Simulation summary

formula; case; theory; remark; ¹⁷O C_Q [MHz]
a-InGaZnO₄ (cooling rate 3 K/ps); "O atom (bonded to 1 In, 1 Ga and 2 Zn; 2.50 Å from the defect) at an O vacancy holding one H (charge +1; as H on metal; the missing O was bonded to 2 Ga and 1 Zn; nearest metals Ga at 1.7 Å, Zn at 1.8 Å, Ga at 2.1 Å, Zn at 3.6 Å and In at 3.6 Å)"; HSE06 on r²SCAN geometries; "such values missed their lab check; a learned potential made the glass; includes a lasting rearrangement of the glass"; -3.70